Computed values

## C2NbTa (space group R-3m), (11-20) surface, 7.9 Å thick
WC results
remark: doubtful: it includes the strain energy of another functional's geometry
surface energy σ: 3.63 J m-2

## Ca2PI (space group R-3m), (11-20) surface, 4.3 Å film
AM05 results
remark: doubtful: it includes the strain energy of another functional's geometry
surface energy σ: 0.63 J m-2

## Ge2MoW (space group P-3m1), (10-10) surface, 5.4 Å thick
DFT-PBEsol results
surface energy σ: 1.65 J m-2

## magnesium germanium nitride (space group P3m1), (11-20) surface, 9.6 Å thick
revPBE+D3(BJ) results
remark: doubtful: it includes the strain energy of another functional's geometry
surface energy σ: 1.66 J m-2

## O8VZr3 (space group Immm), (001) surface, 10.2 Å thick
PET-OMat-S (machine-learned potential) results
surface energy σ: 0.68 J m-2

## CoFeNi (space group I4mm), (100) surface, 4.9 Å thick
DFT-r2SCAN results
remark: doubtful: it includes the strain energy of another functional's geometry
surface energy σ: 2.53 J m-2

## thortveitite-type Mg2As2O7 (space group C2/m), (110) surface, 10.2 Å film
PBE+D3(BJ) results
remark: doubtful: it includes the strain energy of another functional's geometry
surface energy σ: 0.73 J m-2

## HgZn2Se3 (space group Imm2), (100) surface, 6.1 Å film
PET-OMAD-S (machine-learned potential) results
surface energy σ: 0.34 J m-2